Computed values

At the GGA-PBEsol level, the (001) surface of ZrCoGe (P4/nmm) (12.8 Å thick layer) shows a specific surface energy of 1.49 J/m^2.

According to PET-OMat-S (machine-learned potential), S-site Te in NaHS (R3m) (substitution level 1/12) has a substitutional energy of 1.15 eV.